| Formula | System | Method | Remark | Result |
|---|---|---|---|---|
| a free-standing (110) film of 6 cation layers cut from tetragonal (P42/nmc) Hf0.5Zr0.5O2 | indexed on a 3.6 × 3.6 × 5.2 Å cell, Hf and Zr in alternate planes, with 1 × (O added as a peroxide) on each face per 26 Å² cell | one-shot HSE06 on r2SCAN+rVV10 orbitals and geometries | not checked against measurements; it may have no barrier to the lower form; only metastable; the k-mesh can miss a band edge | ionisation energy (face with the higher vacuum level) 8.20 eV; ionisation energy (face with the lower vacuum level) 8.12 eV; electron affinity (face with the higher vacuum level) 2.86 eV; electron affinity (face with the lower vacuum level) 2.78 eV; calculated band gap (counting any surface states) 5.3 eV |
| free-standing rutile (P42/mnm) GeO2(001) slab with 13 cation layers | pristine surface | r2SCAN+rVV10 | not checked against measurements; the k-mesh can miss a band edge | ionisation energy (mean of both faces) 7.16 eV; electron affinity (mean of both faces) 5.77 eV; calculated band gap (counting any surface states) 1.4 eV |